Computed values

compound, symmetry, functional, remark, result
CrAu2Pd, P4/mmm, vdW-DF-cx, -, magnetic moment 1.0 μB/atom
Mg5Ni, P4/mmm, MACE-MPA-0 (machine-learned potential), without LO-TO splitting, maximum zone-center phonon frequency (no LO-TO splitting) 252 cm^-1